Relaxed structures from a DFT study of a P vacancy near the interface of pseudomorphic In0.5Ga0.5As on InP(001)

They can include metastable forms and reference structures, such as a clean host or a free molecule. Learned potentials proposed many of the starting structures, and made any amorphous part.

A periodic cell (As56Ga24In72P39, charge +1), relaxed in r2SCAN:
191
Lattice="11.8138 0 0 0 11.8138 0 0 0 35.5036" pbc="T T T"
As 4.369 1.569 0.76
As 10.283 1.565 0.761
As 1.527 4.327 0.754
As 7.435 4.338 0.761
As 4.38 7.478 0.754
As 10.272 7.471 0.754
As 1.535 10.249 0.755
As 7.44 10.239 0.76
Ga 2.95 2.953 2.237
Ga 8.86 2.953 2.234
In 5.903 5.907 2.205
In 11.808 5.9 2.196
Ga 2.957 8.863 2.231
Ga 8.86 8.857 2.238
In 0 11.809 2.206
In 5.904 11.811 2.199
As 1.601 1.458 3.683
As 7.508 1.458 3.677
As 4.301 4.446 3.682
As 10.209 4.445 3.682
As 1.601 7.364 3.671
As 7.508 7.365 3.683
As 4.304 10.353 3.682
As 10.211 10.35 3.683
In -0.001 2.952 5.136
In 5.906 2.952 5.133
In 0.002 8.856 5.132
In 5.906 8.86 5.136
Ga 2.953 -0.001 5.162
Ga 8.859 -0.001 5.16
Ga 2.95 5.908 5.158
Ga 8.859 5.905 5.162
As 4.318 1.477 6.614
As 10.224 1.476 6.613
As 1.587 4.43 6.613
As 7.494 4.428 6.614
As 4.316 7.384 6.612
As 10.225 7.383 6.613
As 1.588 10.334 6.613
As 7.494 10.336 6.614
In -0.001 -0.001 8.088
In 5.906 0 8.089
Ga 2.953 2.954 8.071
Ga 8.859 2.953 8.072
In -0.001 5.906 8.09
In 5.905 5.907 8.088
Ga 2.953 8.86 8.072
Ga 8.86 8.86 8.071
As 1.596 1.484 9.547
As 7.503 1.484 9.547
As 4.309 4.423 9.547
As 10.216 4.422 9.548
As 1.596 7.391 9.547
As 7.503 7.391 9.547
As 4.31 10.33 9.547
As 10.217 10.329 9.547
Ga 2.953 0.001 11.003
Ga 8.86 0.001 11.003
In 0 2.954 11.021
In 5.907 2.954 11.02
Ga 2.953 5.908 11.002
Ga 8.86 5.907 11.003
In 0 8.861 11.02
In 5.907 8.861 11.021
As 4.318 1.462 12.481
As 10.224 1.462 12.482
As 1.588 4.447 12.482
As 7.495 4.446 12.481
As 4.317 7.369 12.481
As 10.225 7.369 12.481
As 1.588 10.353 12.481
As 7.496 10.354 12.482
Ga 2.954 2.956 13.913
Ga 8.86 2.954 13.914
Ga 2.954 8.863 13.915
Ga 8.861 8.862 13.913
In 0 0 13.975
In 5.908 0.002 13.976
In 0 5.909 13.977
In 5.906 5.908 13.974
As 1.602 1.511 15.411
As 7.51 1.511 15.417
As 4.305 4.399 15.415
As 10.21 4.399 15.415
As 1.603 7.418 15.417
As 7.509 7.417 15.411
As 4.305 10.307 15.415
As 10.211 10.306 15.416
Ga 2.954 0.006 16.836
Ga 8.861 0.002 16.841
Ga 2.955 5.909 16.839
Ga 8.857 5.908 16.836
In -0.001 2.952 16.908
In 5.907 2.956 16.914
In 0 8.863 16.914
In 5.91 8.863 16.908
As 4.364 1.378 18.34
As 10.272 1.379 18.34
As 1.542 4.529 18.335
As 7.451 4.533 18.34
As 4.371 7.285 18.336
As 10.266 7.285 18.336
As 1.543 10.447 18.337
As 7.449 10.439 18.34
In 0 0.004 19.942
In 5.911 0.006 19.941
In 2.955 2.958 19.889
In 8.859 2.954 19.892
In 5.908 5.909 19.941
In 11.804 5.899 19.929
In 2.965 8.873 19.877
In 8.862 8.864 19.89
P 1.47 1.509 21.411
P 7.378 1.503 21.406
P 4.437 4.41 21.405
P 10.342 4.407 21.41
P 1.47 7.41 21.371
P 7.382 7.407 21.411
P 4.44 10.319 21.407
P 10.344 10.318 21.405
In 2.939 5.92 22.823
In 2.97 0.022 22.853
In 8.861 0.004 22.859
In 11.801 2.948 22.908
In 5.908 2.956 22.901
In 8.851 5.895 22.864
In 0.011 8.849 22.866
In 5.925 8.877 22.898
P 1.454 10.355 24.349
P 4.425 1.483 24.372
P 10.332 1.46 24.374
P 1.508 4.448 24.364
P 7.378 4.441 24.374
P 4.429 7.349 24.352
P 10.336 7.403 24.362
P 7.402 10.348 24.372
In 11.67 5.767 25.736
In 3.139 9.049 25.677
In 5.933 0.028 25.834
In 8.84 2.935 25.835
In 2.969 2.964 25.869
In 5.899 5.892 25.874
In 8.87 8.879 25.869
In 11.796 11.806 25.874
P 1.475 1.478 27.309
P 7.385 1.479 27.342
P 4.322 4.539 27.348
P 7.385 7.384 27.309
P 10.45 10.224 27.349
P 4.458 10.364 27.348
P 10.317 4.409 27.35
In 2.699 6.146 28.678
In 0.254 8.591 28.66
In 2.925 0.004 28.815
In 0.021 2.945 28.815
In 5.855 3.002 28.783
In 8.854 5.929 28.817
In 5.912 8.833 28.812
In 8.911 11.76 28.783
P 4.421 1.49 30.248
P 10.332 1.473 30.249
P 7.379 4.422 30.249
P 1.483 4.472 30.224
P 4.365 7.387 30.217
P 10.387 7.394 30.218
P 1.476 10.264 30.212
P 7.396 10.325 30.247
In 5.912 0.004 31.711
In 2.954 2.981 31.734
In 5.871 5.903 31.689
In 11.797 5.892 31.727
In 8.891 8.86 31.73
In 11.811 11.774 31.686
In 8.852 2.944 31.753
In 2.963 8.871 31.765
P 1.469 1.447 33.161
P 7.376 1.451 33.207
P 10.331 4.44 33.209
P 4.429 4.457 33.206
P 1.469 7.358 33.2
P 7.376 7.358 33.161
P 4.444 10.367 33.206
P 10.348 10.352 33.205
In 0.001 2.934 34.649
In 5.92 8.855 34.649
In 2.949 0.01 34.703
In 5.903 2.954 34.663
In 2.944 5.911 34.72
In 8.843 5.907 34.703
In 0.005 8.851 34.667
In 8.862 11.809 34.716

A periodic cell (As56Ga24In72P39, charge +2, net moment 1 μB), relaxed in r2SCAN:
191
Lattice="11.8138 0 0 0 11.8138 0 0 0 35.5036" pbc="T T T"
As 4.364 1.544 0.747
As 10.278 1.544 0.748
As 1.521 4.293 0.737
As 4.375 7.457 0.749
As 7.434 10.217 0.742
As 7.434 4.316 0.754
As 10.274 7.454 0.752
As 1.528 10.22 0.757
Ga 2.948 2.93 2.227
Ga 8.859 2.933 2.227
In 5.904 5.888 2.195
In 11.81 5.875 2.182
Ga 2.952 8.84 2.229
Ga 8.854 8.84 2.228
In 5.904 11.791 2.185
In 11.81 11.794 2.194
As 1.597 1.441 3.675
As 7.503 1.439 3.669
As 4.297 4.431 3.67
As 10.206 4.431 3.673
As 1.597 7.341 3.666
As 7.504 7.348 3.675
As 4.301 10.339 3.673
As 10.204 10.338 3.672
In 5.904 2.939 5.123
In 11.811 2.939 5.128
In 5.904 8.847 5.128
In 11.811 8.842 5.12
Ga 2.949 5.891 5.157
Ga 8.857 5.893 5.159
Ga 2.951 11.8 5.159
Ga 8.856 11.8 5.157
As 4.313 1.471 6.606
As 10.218 1.47 6.607
As 1.582 4.418 6.608
As 7.488 4.417 6.606
As 4.311 7.377 6.606
As 10.22 7.378 6.606
As 1.581 10.322 6.604
As 7.489 10.325 6.608
Ga 2.95 2.948 8.076
Ga 8.856 2.948 8.075
In 5.903 5.901 8.085
In 11.81 5.902 8.086
Ga 2.949 8.854 8.074
Ga 8.857 8.855 8.075
In 5.903 11.809 8.086
In 11.811 11.807 8.084
As 1.589 1.48 9.544
As 7.496 1.481 9.543
As 4.304 4.426 9.544
As 10.211 4.425 9.543
As 1.589 7.387 9.543
As 7.496 7.388 9.543
As 4.303 10.332 9.542
As 10.211 10.332 9.544
Ga 2.949 0.003 11.012
Ga 8.856 0.003 11.013
In 5.903 2.956 11.023
In 11.81 2.958 11.024
Ga 2.948 5.91 11.013
Ga 8.856 5.91 11.013
In 5.903 8.864 11.024
In 11.81 8.863 11.023
As 4.312 1.472 12.481
As 10.218 1.473 12.481
As 1.58 4.454 12.484
As 7.488 4.451 12.48
As 4.311 7.38 12.481
As 10.219 7.379 12.482
As 1.581 10.357 12.48
As 7.487 10.359 12.482
Ga 2.949 2.966 13.928
Ga 8.855 2.965 13.929
Ga 2.949 8.873 13.929
Ga 8.856 8.873 13.928
In 5.903 0.014 13.987
In 11.81 0.012 13.982
In 5.903 5.919 13.982
In 11.81 5.923 13.99
As 1.595 1.522 15.415
As 7.502 1.525 15.422
As 4.3 4.416 15.417
As 10.203 4.417 15.418
As 1.595 7.436 15.425
As 7.501 7.429 15.415
As 4.297 10.324 15.419
As 10.205 10.325 15.417
Ga 2.947 0.022 16.857
Ga 8.858 0.021 16.858
In 5.904 2.977 16.929
In 11.809 2.971 16.92
Ga 2.952 5.926 16.855
Ga 8.852 5.927 16.856
In 5.903 8.879 16.92
In 11.81 8.891 16.931
As 4.356 1.403 18.344
As 10.268 1.404 18.347
As 1.535 4.551 18.337
As 4.366 7.305 18.344
As 10.265 7.309 18.339
As 7.442 10.457 18.34
As 7.442 4.556 18.352
As 1.528 10.479 18.355
In 5.907 0.029 19.947
In 2.949 2.986 19.906
In 8.864 2.985 19.913
In 11.807 5.929 19.946
In 2.946 8.885 19.892
In 8.861 8.89 19.902
In 0 0.056 19.981
In 5.905 5.936 19.969
P 7.372 1.53 21.402
P 1.448 1.587 21.446
P 4.422 4.44 21.419
P 10.349 4.441 21.417
P 1.467 7.428 21.393
P 7.4 7.423 21.42
P 4.426 10.343 21.395
P 10.342 10.345 21.407
In 2.957 0.06 22.831
In 8.863 0.041 22.858
In 5.904 2.983 22.901
In 2.903 5.91 22.871
In 8.893 5.932 22.903
In 5.922 8.898 22.873
In 11.786 8.85 22.887
In 0.004 3.068 22.993
P 4.441 7.361 24.336
P 1.441 10.392 24.316
P 7.375 10.384 24.341
P 4.408 1.51 24.358
P 10.339 1.5 24.361
P 7.39 4.459 24.359
P 10.372 7.392 24.413
P 1.432 4.608 24.508
In 3.171 9.114 25.587
In 5.926 0.061 25.819
In 2.906 2.983 25.814
In 8.893 3.005 25.831
In 8.855 8.9 25.797
In 11.787 0.021 25.855
In 5.944 5.935 25.852
In 0.109 6.226 26.152
P 1.478 1.477 27.301
P 7.428 1.485 27.3
P 4.444 4.42 27.275
P 10.38 4.484 27.304
P 7.427 7.386 27.301
P 10.376 10.284 27.296
P 4.462 10.365 27.326
In 0.091 8.54 28.473
In 5.914 2.908 28.786
In 11.785 2.935 28.754
In 8.859 5.867 28.809
In 5.942 8.834 28.758
In 2.903 11.783 28.796
In 8.888 11.769 28.774
In 3.105 5.702 28.968
P 1.425 10.156 30.093
P 4.408 1.447 30.239
P 10.335 1.456 30.239
P 4.431 7.403 30.247
P 10.366 7.374 30.199
P 7.39 10.313 30.24
P 1.44 4.375 30.28
P 7.374 4.387 30.256
In 0 11.702 31.614
In 8.859 2.916 31.749
In 5.912 5.873 31.724
In 11.787 5.909 31.721
In 8.887 8.84 31.711
In 2.907 8.854 31.729
In 5.901 11.788 31.706
In 2.955 2.897 31.773
P 1.446 1.366 33.151
P 7.371 1.424 33.198
P 4.425 4.427 33.201
P 10.338 4.422 33.195
P 1.47 7.337 33.203
P 7.393 7.345 33.177
P 4.419 10.328 33.178
P 10.349 10.329 33.184
In 11.812 2.897 34.623
In 5.903 8.834 34.634
In 5.905 2.927 34.656
In 2.946 5.882 34.715
In 8.857 5.88 34.704
In 11.81 8.836 34.656
In 2.947 11.781 34.699
In 8.863 11.784 34.697

A periodic cell (As56Ga24In72P39, charge +3), relaxed in r2SCAN:
191
Lattice="11.8138 0 0 0 11.8138 0 0 0 35.5036" pbc="T T T"
As 4.363 1.544 0.743
As 10.277 1.544 0.744
As 1.522 4.29 0.733
As 4.374 7.457 0.746
As 10.274 7.454 0.748
As 7.435 10.214 0.738
As 7.436 4.313 0.75
As 1.529 10.217 0.753
Ga 2.949 2.928 2.224
Ga 8.86 2.931 2.224
In 5.904 5.887 2.186
In 11.811 5.874 2.173
Ga 2.953 8.838 2.227
Ga 8.854 8.838 2.225
In 5.905 11.789 2.176
In 11.811 11.792 2.186
As 1.597 1.437 3.67
As 7.503 1.436 3.664
As 4.297 4.433 3.665
As 10.207 4.433 3.668
As 1.597 7.337 3.661
As 7.504 7.345 3.671
As 4.301 10.342 3.668
As 10.204 10.34 3.667
In 5.905 2.938 5.117
In 11.812 2.939 5.122
In 5.904 8.847 5.122
In 11.812 8.842 5.114
Ga 2.95 5.89 5.158
Ga 8.858 5.892 5.159
Ga 2.952 11.799 5.159
Ga 8.856 11.799 5.158
As 4.313 1.475 6.602
As 10.219 1.474 6.603
As 1.582 4.415 6.604
As 7.488 4.414 6.602
As 4.311 7.38 6.601
As 10.22 7.381 6.602
As 1.581 10.319 6.6
As 7.489 10.322 6.603
Ga 2.95 2.948 8.079
Ga 8.857 2.948 8.078
In 5.904 5.901 8.082
In 11.811 5.902 8.083
Ga 2.95 8.854 8.077
Ga 8.857 8.855 8.078
In 5.904 11.809 8.083
In 11.812 11.807 8.081
As 1.588 1.479 9.541
As 7.495 1.479 9.541
As 4.304 4.43 9.541
As 10.211 4.429 9.54
As 1.588 7.386 9.541
As 7.495 7.386 9.541
As 4.304 10.336 9.539
As 10.211 10.336 9.541
Ga 2.95 0.004 11.018
Ga 8.856 0.004 11.018
In 5.904 2.958 11.023
In 11.811 2.959 11.024
Ga 2.949 5.911 11.019
Ga 8.857 5.911 11.018
In 5.904 8.866 11.023
In 11.811 8.864 11.023
As 4.313 1.476 12.479
As 10.218 1.477 12.479
As 7.487 4.45 12.479
As 1.579 4.453 12.482
As 4.311 7.384 12.479
As 10.22 7.383 12.48
As 1.58 10.357 12.479
As 7.486 10.358 12.481
Ga 2.95 2.967 13.935
Ga 8.855 2.966 13.936
Ga 2.949 8.875 13.936
Ga 8.856 8.874 13.935
In 5.903 0.015 13.989
In 11.81 0.014 13.984
In 5.903 5.92 13.984
In 11.811 5.924 13.992
As 1.594 1.522 15.414
As 7.501 1.524 15.421
As 4.301 4.42 15.416
As 10.204 4.421 15.418
As 1.595 7.436 15.424
As 7.5 7.429 15.414
As 4.297 10.328 15.419
As 10.206 10.329 15.416
Ga 2.947 0.023 16.866
Ga 8.859 0.022 16.868
In 5.905 2.978 16.934
In 11.809 2.973 16.925
Ga 2.952 5.927 16.865
Ga 8.852 5.928 16.866
In 5.903 8.88 16.925
In 11.811 8.893 16.935
As 4.357 1.407 18.345
As 10.27 1.407 18.347
As 1.534 4.551 18.337
As 4.368 7.307 18.344
As 10.267 7.312 18.338
As 7.44 10.457 18.34
As 7.441 4.556 18.353
As 1.527 10.479 18.356
In 2.948 2.987 19.916
In 8.864 2.986 19.923
In 2.946 8.886 19.901
In 8.861 8.891 19.912
In 5.906 0.03 19.957
In 0 0.057 19.991
In 5.905 5.937 19.979
In 11.807 5.93 19.955
P 7.372 1.531 21.404
P 1.447 1.588 21.448
P 4.421 4.442 21.421
P 10.349 4.442 21.419
P 1.467 7.429 21.395
P 7.401 7.423 21.422
P 4.426 10.344 21.396
P 10.341 10.346 21.408
In 2.956 0.061 22.838
In 8.863 0.041 22.866
In 5.903 2.984 22.907
In 2.902 5.91 22.88
In 8.894 5.932 22.912
In 5.922 8.898 22.878
In 11.785 8.85 22.893
In 0.004 3.071 23.002
P 4.441 7.362 24.337
P 1.439 10.393 24.316
P 7.375 10.384 24.342
P 4.408 1.51 24.359
P 10.339 1.501 24.362
P 7.389 4.459 24.361
P 10.373 7.392 24.416
P 1.431 4.61 24.512
In 3.172 9.118 25.586
In 5.926 0.061 25.822
In 2.905 2.982 25.818
In 8.893 3.006 25.835
In 8.854 8.899 25.799
In 11.786 0.021 25.858
In 5.943 5.934 25.856
In 0.11 6.23 26.162
P 1.478 1.476 27.302
P 7.428 1.484 27.301
P 4.443 4.419 27.275
P 10.38 4.485 27.303
P 7.427 7.385 27.301
P 10.375 10.283 27.296
P 4.462 10.366 27.326
In 0.09 8.54 28.473
In 5.913 2.907 28.785
In 11.782 2.934 28.753
In 8.858 5.864 28.808
In 5.942 8.833 28.757
In 2.902 11.782 28.796
In 8.887 11.767 28.773
In 3.105 5.698 28.971
P 1.425 10.154 30.092
P 4.407 1.446 30.238
P 10.334 1.454 30.238
P 4.43 7.402 30.247
P 10.366 7.372 30.198
P 7.389 10.311 30.239
P 1.438 4.372 30.28
P 7.374 4.385 30.255
In -0.001 11.7 31.609
In 8.859 2.914 31.746
In 5.912 5.872 31.72
In 11.787 5.908 31.717
In 8.887 8.838 31.707
In 2.907 8.852 31.726
In 5.901 11.786 31.702
In 2.954 2.895 31.77
P 1.446 1.363 33.149
P 7.371 1.421 33.196
P 4.425 4.426 33.199
P 10.338 4.421 33.193
P 1.469 7.335 33.2
P 7.393 7.343 33.174
P 4.419 10.327 33.176
P 10.349 10.327 33.182
In -0.001 2.896 34.616
In 5.905 2.925 34.649
In 5.903 8.832 34.627
In 11.811 8.834 34.649
In 2.946 5.881 34.709
In 8.857 5.878 34.698
In 2.946 11.779 34.693
In 8.864 11.783 34.691

A periodic cell (As56Ga24In72P39, net moment 1 μB), relaxed in r2SCAN:
191
Lattice="11.8138 0 0 0 11.8138 0 0 0 35.5036" pbc="T T T"
As 4.368 1.565 0.735
As 10.286 1.572 0.735
As 1.53 4.334 0.74
As 7.439 4.343 0.738
As 4.391 7.485 0.73
As 10.264 7.468 0.729
As 1.534 10.244 0.742
As 7.439 10.238 0.737
In 0.001 0.002 2.183
Ga 2.95 2.95 2.216
Ga 8.862 2.955 2.212
In 5.906 5.909 2.183
In 11.803 5.905 2.176
Ga 2.963 8.863 2.212
Ga 8.86 8.857 2.216
In 5.905 11.811 2.177
As 1.602 1.459 3.671
As 7.509 1.459 3.661
As 4.304 4.446 3.665
As 10.21 4.446 3.669
As 1.602 7.365 3.656
As 7.508 7.366 3.67
As 4.307 10.355 3.669
As 10.211 10.353 3.665
Ga 8.86 0 5.147
In -0.001 2.954 5.125
In 5.907 2.953 5.121
Ga 2.95 5.907 5.145
In 0.003 8.859 5.119
In 5.908 8.861 5.126
Ga 2.954 0 5.152
Ga 8.86 5.907 5.152
As 4.319 1.479 6.607
As 10.224 1.477 6.606
As 1.588 4.431 6.606
As 7.494 4.429 6.607
As 4.316 7.384 6.604
As 10.227 7.386 6.605
As 1.587 10.336 6.606
As 7.496 10.338 6.607
In -0.001 0 8.087
In 5.907 0.001 8.087
Ga 2.953 2.955 8.069
Ga 8.859 2.954 8.069
In 0 5.909 8.087
In 5.905 5.908 8.086
Ga 2.953 8.861 8.069
Ga 8.861 8.862 8.069
As 1.595 1.486 9.547
As 7.502 1.486 9.548
As 4.31 4.424 9.548
As 10.217 4.424 9.547
As 1.596 7.393 9.547
As 7.502 7.393 9.547
As 4.31 10.33 9.547
As 10.217 10.33 9.548
Ga 2.953 0.002 11.009
Ga 8.859 0.002 11.009
In -0.001 2.956 11.029
In 5.907 2.955 11.028
Ga 2.953 5.91 11.01
Ga 8.861 5.908 11.009
In 0 8.862 11.029
In 5.905 8.862 11.029
As 4.318 1.462 12.488
As 10.223 1.464 12.489
As 1.588 4.45 12.489
As 7.495 4.448 12.488
As 4.315 7.371 12.49
As 10.226 7.369 12.49
As 1.588 10.355 12.489
As 7.494 10.357 12.488
Ga 2.953 2.956 13.927
Ga 8.859 2.956 13.931
Ga 2.95 8.864 13.933
Ga 8.859 8.863 13.927
In -0.001 0.003 13.991
In 5.907 0.004 13.994
In 0.002 5.91 13.997
In 5.907 5.91 13.99
As 1.601 1.514 15.425
As 7.508 1.514 15.434
As 4.306 4.399 15.426
As 10.211 4.4 15.43
As 1.601 7.422 15.438
As 7.508 7.42 15.425
As 4.304 10.309 15.43
As 10.21 10.308 15.426
Ga 2.951 0.006 16.861
Ga 8.861 0.001 16.866
In 0 2.954 16.936
In 5.904 2.959 16.941
Ga 2.962 5.909 16.865
Ga 8.859 5.913 16.861
In 5.905 8.862 16.934
In 11.803 8.865 16.942
As 4.357 1.383 18.361
As 10.275 1.375 18.361
As 1.541 4.536 18.352
As 7.449 4.541 18.359
As 4.379 7.279 18.365
As 10.253 7.293 18.366
As 1.541 10.443 18.355
As 7.448 10.436 18.358
In 2.95 2.967 19.926
In 8.864 2.963 19.914
In 2.95 8.856 19.908
In 8.833 8.857 19.946
In 5.902 -0.001 19.962
In 0.002 5.92 19.96
In 5.932 5.92 19.995
In 0.001 11.812 19.977
P 1.468 1.508 21.431
P 7.376 1.505 21.406
P 4.431 4.431 21.429
P 10.344 4.427 21.416
P 1.47 7.412 21.418
P 4.436 10.302 21.413
P 10.346 10.3 21.428
P 7.377 7.41 21.5
In 5.913 2.967 22.904
In 11.808 2.982 22.921
In 2.955 5.934 22.904
In 8.926 5.922 22.946
In 11.81 8.844 22.942
In 2.959 11.799 22.871
In 8.852 11.809 22.863
In 5.839 8.852 22.985
P 4.448 1.45 24.343
P 10.305 1.496 24.344
P 1.498 4.447 24.385
P 7.372 4.468 24.367
P 7.404 10.323 24.364
P 1.465 10.354 24.373
P 10.466 7.322 24.493
P 4.289 7.439 24.492
In 11.795 0.035 25.805
In 2.969 2.923 25.806
In 8.845 2.976 25.828
In 5.874 5.941 25.83
In 8.891 8.834 25.828
In 5.922 11.799 25.827
In 0.218 5.903 26.089
In 2.732 8.887 26.075
P 1.475 1.477 27.298
P 7.384 1.477 27.299
P 4.399 4.441 27.276
P 10.34 4.415 27.317
P 7.383 7.385 27.3
P 10.375 10.323 27.275
P 4.432 10.358 27.315
In 0.258 8.831 28.523
In 2.715 5.91 28.559
In 2.979 0.033 28.785
In 11.787 2.919 28.783
In 5.908 2.982 28.769
In 8.893 5.93 28.77
In 5.875 8.84 28.766
In 8.862 11.782 28.767
P 4.295 7.338 30.11
P 10.468 7.448 30.103
P 1.454 4.416 30.222
P 7.399 4.447 30.229
P 1.507 10.322 30.208
P 7.38 10.304 30.227
P 4.447 1.511 30.253
P 10.309 1.456 30.251
In 5.842 5.915 31.621
In 2.96 2.974 31.728
In 8.85 2.958 31.733
In 11.805 5.927 31.662
In 2.958 8.84 31.702
In 8.928 8.85 31.656
In 5.918 11.807 31.693
In 11.809 11.784 31.677
P 7.38 7.361 33.097
P 1.47 1.448 33.162
P 7.377 1.452 33.192
P 4.434 4.47 33.187
P 10.343 4.466 33.168
P 1.47 7.358 33.179
P 4.436 10.344 33.168
P 10.347 10.342 33.183
In 0.001 2.956 34.621
In 5.903 2.957 34.638
In 0.005 8.849 34.642
In 5.933 8.852 34.604
In 2.948 5.916 34.696
In 8.834 5.912 34.656
In 2.952 11.806 34.675
In 8.865 11.807 34.689

A periodic cell (As56Ga24In72P39, charge -2, net moment 1 μB), relaxed in r2SCAN:
191
Lattice="11.8138 0 0 0 11.8138 0 0 0 35.5036" pbc="T T T"
As 4.388 1.546 0.741
As 10.303 1.548 0.732
As 1.547 4.302 0.723
As 7.463 4.319 0.742
As 4.405 7.464 0.726
As 10.305 7.454 0.741
As 1.556 10.217 0.74
As 7.463 10.218 0.732
Ga 2.968 2.935 2.205
Ga 8.881 2.932 2.205
In 0.02 5.876 2.164
In 5.923 5.89 2.166
Ga 2.981 8.841 2.204
Ga 8.881 8.839 2.205
In 0.02 11.792 2.165
In 5.928 11.789 2.164
As 1.613 1.444 3.667
As 7.522 1.442 3.664
As 4.316 4.436 3.664
As 10.225 4.433 3.668
As 1.619 7.345 3.659
As 7.521 7.351 3.667
As 4.321 10.343 3.669
As 10.226 10.342 3.665
In 0.011 2.939 5.117
In 5.918 2.94 5.111
Ga 2.964 5.895 5.144
Ga 8.871 5.895 5.144
In 0.015 8.844 5.108
In 5.92 8.847 5.117
Ga 2.965 11.803 5.144
Ga 8.872 11.801 5.143
As 4.324 1.475 6.607
As 10.23 1.472 6.608
As 1.593 4.423 6.606
As 7.499 4.422 6.605
As 4.323 7.38 6.607
As 10.232 7.38 6.605
As 1.593 10.328 6.604
As 7.501 10.33 6.607
Ga 2.956 2.952 8.068
Ga 8.863 2.95 8.068
In 0.003 5.903 8.083
In 5.91 5.902 8.084
Ga 2.956 8.858 8.067
Ga 8.864 8.857 8.067
In 0.004 11.808 8.083
In 5.91 11.81 8.083
As 1.592 1.488 9.547
As 7.499 1.487 9.547
As 4.307 4.426 9.549
As 10.214 4.426 9.547
As 1.593 7.394 9.547
As 7.499 7.395 9.546
As 4.308 10.333 9.547
As 10.214 10.333 9.549
Ga 2.948 0.007 11.009
Ga 8.855 0.006 11.012
In 5.902 2.958 11.03
In 11.809 2.958 11.032
Ga 2.947 5.914 11.013
Ga 8.854 5.913 11.009
In 5.901 8.864 11.031
In 11.809 8.864 11.031
As 4.307 1.471 12.488
As 10.213 1.472 12.491
As 1.575 4.461 12.491
As 7.484 4.459 12.487
As 4.305 7.38 12.492
As 10.212 7.378 12.488
As 1.577 10.368 12.486
As 7.483 10.366 12.489
Ga 2.941 2.968 13.934
Ga 8.845 2.969 13.935
Ga 2.936 8.878 13.935
Ga 8.847 8.874 13.934
In 5.894 0.014 14.001
In 11.802 0.013 13.999
In 5.894 5.919 13.999
In 11.798 5.923 14.002
As 1.584 1.531 15.428
As 7.488 1.533 15.431
As 4.287 4.415 15.428
As 10.19 4.416 15.431
As 1.575 7.448 15.431
As 7.489 7.437 15.428
As 4.284 10.325 15.431
As 10.194 10.321 15.428
Ga 2.932 0.025 16.876
Ga 8.841 0.02 16.868
In 11.795 2.977 16.947
Ga 2.929 5.933 16.861
Ga 8.837 5.929 16.876
In 5.884 8.879 16.947
In 5.885 2.975 16.955
In 11.787 8.889 16.963
As 1.516 4.568 18.349
As 4.331 1.409 18.369
As 10.247 1.4 18.354
As 7.417 4.565 18.368
As 4.33 7.308 18.351
As 10.235 7.31 18.369
As 1.516 10.477 18.369
As 7.424 10.464 18.352
In 2.919 3.001 19.944
In 8.841 2.983 19.93
In 2.92 8.883 19.938
In 5.878 0.02 19.979
In 11.794 0.053 20.002
In 5.861 5.941 19.993
In 11.792 5.942 19.987
In 8.809 8.882 19.951
P 7.344 1.534 21.409
P 1.428 1.582 21.448
P 10.316 4.443 21.42
P 1.448 7.431 21.434
P 7.299 7.45 21.446
P 4.401 10.343 21.42
P 10.325 10.334 21.408
P 4.379 4.465 21.452
In 2.91 0.035 22.886
In 8.838 0.024 22.868
In 5.87 2.991 22.926
In 8.826 5.95 22.885
In 11.802 3.068 23.004
In 2.906 5.957 22.985
In 5.796 8.873 23.001
In 11.788 8.889 22.956
P 10.304 1.501 24.346
P 7.358 10.374 24.346
P 4.39 1.508 24.367
P 7.352 4.472 24.366
P 10.316 7.369 24.363
P 1.493 10.36 24.365
P 1.394 4.583 24.523
P 4.285 7.466 24.518
In 5.903 0.04 25.838
In 11.787 0 25.808
In 8.82 2.956 25.837
In 8.861 8.889 25.808
In 2.913 3 25.857
In 5.862 5.947 25.855
In 11.776 6.132 26.183
In 2.729 8.887 26.184
P 1.483 1.447 27.301
P 7.406 1.452 27.318
P 10.294 4.363 27.317
P 4.4 4.464 27.333
P 7.412 7.376 27.3
P 10.444 10.233 27.281
P 4.498 10.381 27.315
In 0.462 8.391 28.083
In 2.824 6.038 28.704
In 8.942 11.732 28.735
In 0.006 2.928 28.767
In 5.907 2.952 28.771
In 8.909 5.902 28.799
In 5.933 8.857 28.764
In 2.959 11.764 28.798
P 10.523 7.432 30.06
P 1.443 10.133 30.058
P 10.367 1.423 30.242
P 1.51 4.391 30.235
P 4.459 7.365 30.235
P 7.449 10.295 30.242
P 4.444 1.462 30.252
P 7.412 4.4 30.251
In 0.001 5.9 31.621
In 8.997 8.791 31.623
In 0.067 11.672 31.582
In 2.968 2.927 31.727
In 8.894 2.911 31.712
In 5.931 5.888 31.686
In 2.96 8.858 31.66
In 5.947 11.78 31.671
P 1.483 1.371 33.144
P 7.455 7.345 33.146
P 7.403 1.426 33.191
P 4.456 4.433 33.196
P 10.376 4.43 33.168
P 1.496 7.333 33.159
P 4.459 10.327 33.169
P 10.385 10.318 33.169
In 0.029 2.901 34.586
In 5.929 2.93 34.629
In 0.036 8.823 34.613
In 5.955 8.828 34.587
In 2.965 5.895 34.67
In 8.892 5.878 34.666
In 2.98 11.781 34.665
In 8.899 11.775 34.659
